With PBEsol ΔSCF on r²SCAN+rVV10 geometries, we obtain for an O atom (in C3NiO3; bonded to C; one of 3 alike) of the adsorbed product of the step Ni(CO)4 → Ni(CO)3* + CO on hydroxylated monoclinic HfO2(-111), with 2.3 terminal OH and 2.3 bridging OH per nm² (coverage 0.76 per nm²) (remark: its lab check passed, but had no case like this; the product may have lower forms; less sure, as electrons probably drifted into a level that the hole pulls down) a core-level O 1s binding energy (from the vacuum level of the adsorbate-free surface, calibrated to one measured line) of 538.68 eV and a core-level O 1s binding-energy shift (relative to the substrate's own line) of 3.33 eV.